We ran RPBE on CsCl-type MgRh (space group Pm-3m) and found that its unit-cell parameter a is 3.1528 Å. When it is measured, a = 3.099 Å (CsCl type, 298 K).
When the reaction HCl(g) → HCl(surface, split or whole) on hydroxylated wurtzite ZnO(0001), with 5.6 bridging OH per nm², after adsorbing 1.8 HCl per nm² (1.08 nm² cell) is calculated with RPBE//r2SCAN+rVV10 (remark: not checked against measurements; a rebuilt layer, which a real surface needn't reach; the polar slab has an unscreened field), the mean energy of reaction for building up this coverage from zero is -1.79 eV and the average reaction energy from 0.9 per nm² to this coverage is -1.71 eV.
When the reaction AlCpI* → Al(Cp)* + I* on Al/Ir-terminated IrAl(110) is calculated with harmonic transition-state theory on rev-vdW-DF2 (remark: this method missed its lab check on barriers; the saddle has no imaginary mode on a rigid slab; close to its periodic image, so may depend on the cell's size), the log₁₀ of the forward rate constant k_f (s⁻¹) at 200 °C is 5.7, the log₁₀ of the forward rate constant k_f (s⁻¹) at 300 °C is 6.8, the log₁₀ of the forward rate constant k_f (s⁻¹) at 400 °C is 7.6 and the log10 of the reverse rate constant in s⁻¹ at 300 °C, per site at unit coverages is 4.9.
When the Si0.5Ge0.5(100)-(2×1):Cl surface (one Cl on each dimer atom) with 1.6 O per nm² then adsorbed (surface area of 1.23 nm² per cell) is calculated with HSE06//r2SCAN+rVV10 (remark: a rebuilt layer, which a real surface needn't reach; one random arrangement of the alloy; r2SCAN+rVV10 missed its lab check on level shifts), the vacuum level shift relative to the unmodified surface, referenced to the electrostatic potential deep in the slab is 0.04 eV.
We ran r2SCAN on an In atom (bonded to 6 O; 3.93 Å from the defect) at interstitial H (charge -1; as a hydroxyl; nearest metals Zn at 2.4 Å, Zn at 2.6 Å, Zn at 2.7 Å, Zn at 2.7 Å and Zn at 2.9 Å) in amorphous oxide of In and Zn in the atomic ratio 1:1 (remark: such values missed their lab check, which had only other elements; a learned potential made the glass; it may ionize in a larger cell; metals trap two of the electrons, and in HSE06 such forms are almost never as stable as charge +1; includes a lasting rearrangement of the glass) and found that its ¹¹⁵In NQCC (C_Q) is 218 MHz and its electric-field-gradient (EFG) asymmetry η is 0.30.
We ran DD-r2SCAN on Re in an interstitial position in Si (M_tot = 1 μ_B at q = 0, M_tot = 2 μ_B at q = -1) (remark: the spin is unsure; such values missed their lab check) and found that its vertical transition energy for radiative electron capture, initial charge state 0 is 0.12 eV, its vertical photoionization energy for electron emission from charge state -1 is 0.16 eV, its classical (Franck-Condon) emission energy for radiative hole capture at charge -1 is 0.98 eV and its E_opt (vertical), hole photoionization to the valence band from charge 0 is 1.03 eV.
When the wet-etch step in which HF and H3O⁺ in water jointly break the Ga-N bond of the GaN cluster model Ga(OH)2(H2O)-NHGa(OH)2(H2O) (1 M pre-complexed etchant, +3 explicit H2O, new metal-ligand bond forms first) is calculated with ωB97M-V/SMD//B3LYP-D4 (remark: this method missed its lab check; the metal has fewer neighbors than in many solids, so may react far more easily than its film; the metal may hold too few waters; ωB97M-V's barriers on metals are below measured ones; forms with a further bridge, which can be much lower, were left out), the Gibbs energy of activation at 25 °C taken as the largest increase from the reactants or any preceding minimum is 77.4 kJ/mol and the log₁₀(k_TST/s⁻¹) per bond (25 °C, [preassociated etchant] = 1 M) is -0.8.
When Ru(EtCp)2 adsorbed on bare Ta(110) (molecular adsorption, coverage 0.81 nm⁻²) is calculated with rev-vdW-DF2 (remark: the same calculation in r2SCAN+rVV10 missed its lab check; partly dissociated, with a bond stretched by over 18%; at best metastable, as a reacted form is lower in r2SCAN+rVV10), the adsorption energy, defined as E(adsorbate/surface) − E(surface) − E(free adsorbate) is -2.68 eV.
We ran r2SCAN+rVV10 on a free-standing (011) film of 8 cation layers cut from monoclinic (P21/c) Hf0.5Zr0.5O2 (Hf and Zr in alternate planes, 2×1 cell, bare) (remark: not checked against measurements) and found that its layer-averaged cation Bader charge (cation layer 1 from the surface, mean of top and bottom) is 2.59 e, its layer-averaged cation Bader charge (cation layer 2 from the surface, mean of top and bottom) is 2.65 e, its layer-averaged cation Bader charge (cation layer 3 from the surface, mean of top and bottom) is 2.66 e and its layer-averaged cation Bader charge (cation layer 4 from the surface, mean of top and bottom) is 2.66 e.
We ran ωB97M-V/SMD//B3LYP-D4 with no outer waters on TeOF(OH)4⁻ (aq) (six-coordinate octahedral, total spin 0) and found that its orbital energy of the HOMO is -10.481 eV, its lowest unoccupied MO energy (orbital may be spatially diffuse) is -0.118 eV, its solvation free energy (continuum model) is -300.4 kJ/mol and its dipole moment relative to the centre of mass is 3.26 D.
When substitutional defect Ge_Ga in an unsupported GaS sheet one monolayer thick is calculated with rev-vdW-DF2 (remark: not checked against measurements), the formation energy when neutral (from diamond-structure Ge and solid Ga) is 1.87 eV.
We ran r2SCAN on the Ag_Cu + N_i defect complex in Cu (space group Fm-3m) (2.20 Å pair in a 108-site cell, 4 host atoms common to both first shells, N–Cu coordination number 5) and found that its change in total relaxation volume on association of the two defects is 0.6 Å³, its maximum displacement d_max of the host atoms is 0.28 Å, its Ag Bader charge is -0.02 e, its shortest silver-copper distance is 2.53 Å, its displacement of Ag from the ideal lattice site is 0.19 Å and its N Bader charge is -1.17 e.
We ran RPBE + a Boltzmann size-effect model on Heusler Ni2TaAl (no grain boundaries, completely diffuse surface scattering, orientation average) (remark: not checked against measurements; its bulk resistivity comes from a calculation that missed its lab check; the lattice has imaginary phonons at 295 K in one or more functionals) and found that its line resistivity at 295 K (5 nm CD, aspect ratio 1) is 86.8 micro-ohm cm, its line resistivity at 295 K (10 nm CD, aspect ratio 1) is 73.8 micro-ohm cm, its line resistivity at 295 K (20 nm CD, aspect ratio 1) is 67.7 micro-ohm cm and its line resistivity at 295 K (50 nm CD, aspect ratio 1) is 64.2 micro-ohm cm.
We ran r2SCAN on r2SCAN+rVV10 geometries on a surface Co atom (bonded to H and 9 Co; level with the adsorbate-free surface's top heavy atom; one of 2 alike) beside reacted Si2H6 (split into H4Si2 (on Co) and 2 × H (on Co)) on bare Co(0001) (coverage 1.19 per nm²) (remark: other products may be lower) and found that its Co Bader charge (ground state) is 0.08 e, its Bader charge on Co in the core-hole state, including the charge of the hole is -0.05 e, its ground-state μ_spin(Co) is 1.87 Bohr magnetons and its spin moment on the cobalt atom in the core-hole final state is 0.50 Bohr magnetons.
When a P substitutional on Al in AlN (orientational average, P in an off-center position, net defect charge -2, free-carrier scattering omitted) is calculated with r2SCAN + T-matrix and Boltzmann transport (remark: this method missed its lab check on dopants that give free carriers; the defect's scattering is probably a little low; rough, as it's largely extrapolated to long waves), the κ_L at 300 K with 1 × 10²¹ defects/cm³ is 27.5 W/(m·K).
When an O atom (of a hydroxyl; neighbours Ga at 1.84 Å (which has 5 O), Zn at 1.95 Å (4 O); H at 0.962 Å; 0.96 Å from the defect) at interstitial H (charge -1; as a hydroxyl; nearest metals Ga at 2.4 Å, Zn at 2.5 Å, Ga at 2.7 Å, In at 2.9 Å and Zn at 3.0 Å) in amorphous InGaZnO4 of low density (5.53 g/cm³) is calculated with r2SCAN (remark: not checked against measurements; a learned potential made the glass; metals trap two of the electrons, and in HSE06 such forms are almost never as stable as charge +1; includes a lasting rearrangement of the glass; without the cell's charged background, about 0.2 eV higher per unit of positive charge; with the core hole its sign may differ), the O 1s BE shift (initial state only) vs. mean O BE of the defect-free film is 0.58 eV and the initial-state contribution to the O 1s binding energy shift, referenced to the same atom with no defect present is 0.77 eV.